RbNbF6 in Fm-3m by r²SCAN -> volumetric mass density 2.31 g cm⁻³, energy relative to competing phases 28 meV/atom, cohesive energy 4.92 eV per atom